First-principles data

near-interface Si dangling bond with three O neighbours in SiO2/Si(001) (model 4), 3.3 Å into the amorphous SiO2 from interface 1, total charge 0, reaction: Si• + H2O → Si-OH + H by HSE06 hybrid DFT (remark: one path at one site in one model; the bonds that change differ from those named; a higher saddle may be missing; only one step of a longer route, starting from an intermediate; not checked against measurements) => energy at the top of the minimum-energy path relative to the unreacted neutral dangling bond and isolated H2O 0.32 eV